## trigonal Hg<sub>3</sub>S<sub>2</sub>Se (P3m1)
DFT-LDA results
remark: doubtful
polycrystalline shear modulus in the Voigt-Reuss-Hill approximation: 14.62 GPa
VRH-averaged elastic modulus E: 40.73 GPa
C11: 87.93 GPa
C12: 53.56 GPa
C13: 47.17 GPa
C33: 96.68 GPa

## tetragonal lutetium tantalate (I-4m2)
MACE-MPA-0 (machine-learned potential) results
polycrystalline shear modulus in the Voigt-Reuss-Hill approximation: 48.63 GPa
VRH-averaged elastic modulus E: 133.2 GPa
C11: 327.0 GPa
C12: 96.86 GPa
C13: 124.4 GPa
C33: 207.2 GPa

## rhombohedral SnSiO<sub>4</sub> (R-3m)
rigid-ion Morse (force field) results
polycrystalline shear modulus in the Voigt-Reuss-Hill approximation: 22.54 GPa
VRH-averaged elastic modulus E: 62.78 GPa
C11: 139.2 GPa
C12: 83.09 GPa
C13: 70.46 GPa
C33: 152.0 GPa

## monoclinic MgCdZn<sub>4</sub>O<sub>6</sub> (Cm)
SevenNet-l3i5+D3(BJ) (machine-learned potential) results
polycrystalline shear modulus in the Voigt-Reuss-Hill approximation: 33.06 GPa
VRH-averaged elastic modulus E: 91.24 GPa
ν<sub>VRH</sub>: 0.380
longitudinal sound velocity v<sub>l</sub> (polycrystalline): 5.647 km s⁻¹
speed of sound (shear waves, polycrystal): 2.485 km s⁻¹
Debye temperature from elastic constants: 357.3 K

## cubic BaSrSn<sub>6</sub> (Fm-3m)
PET-MAD-S 1.6 (machine-learned potential) results
polycrystalline shear modulus in the Voigt-Reuss-Hill approximation: 19.16 GPa
VRH-averaged elastic modulus E: 49.72 GPa
C11: 58.79 GPa
C12: 32.04 GPa
C44: 24.37 GPa
ν<sub>VRH</sub>: 0.298

## wurtzite GeC (P63mc), started as wurtzite
PET-MAD-S 1.6+D3(BJ) (machine-learned potential) results
polycrystalline shear modulus in the Voigt-Reuss-Hill approximation: 148.2 GPa
VRH-averaged elastic modulus E: 349.9 GPa
total energy with respect to the P3m1 structure: 14.16 meV per atom
ν<sub>VRH</sub>: 0.180
empirically estimated Vickers hardness: 22.38 GPa
longitudinal sound velocity v<sub>l</sub> (polycrystalline): 7.991 km s⁻¹

## ZrGe2SiO8 (Pmmm)
SevenNet-l3i5 (machine-learned potential) results
polycrystalline shear modulus in the Voigt-Reuss-Hill approximation: 107.8 GPa
VRH-averaged elastic modulus E: 276.6 GPa

## rhombohedral GeSi<sub>3</sub> (R3m)
GFN1-xTB (tight binding) results
polycrystalline shear modulus in the Voigt-Reuss-Hill approximation: 43.05 GPa
VRH-averaged elastic modulus E: 109.8 GPa
C11: 145.4 GPa
C12: 53.12 GPa
C13: 45.46 GPa
C33: 153.3 GPa